First-principles data

rhombohedral BaMg(CO3)2 in R-3c, rhombohedral
functional: r2SCAN
α_e: 5.50
polaron binding energy for electrons: 248 meV
Fröhlich coupling constant α for holes: 9.49
⟨ħω_LO⟩: 41 meV

nalipoite (NaLi2PO4)
functional: r2SCAN
α_e: 2.99
polaron binding energy for electrons: 202 meV
effective mass of the electron polaron: 1.1 m₀
⟨ħω_LO⟩: 65 meV

monoclinic Pb3GeO5 in P21, monoclinic
functional: r2SCAN
α_e: 2.72
polaron binding energy for electrons: 116 meV
effective mass of the electron polaron: 1.6 m₀
Fröhlich coupling constant α for holes: 3.70
binding energy of the hole polaron: 161 meV
hole polaron effective mass: 4.5 m₀

orthorhombic Ag3SbS4 in Pmn21, orthorhombic
functional: r2SCAN
α_e: 0.259
polaron binding energy for electrons: 6.5 meV
effective mass of the electron polaron: 0.13 m₀
Fröhlich coupling constant α for holes: 0.619
binding energy of the hole polaron: 16 meV
⟨ħω_LO⟩: 25 meV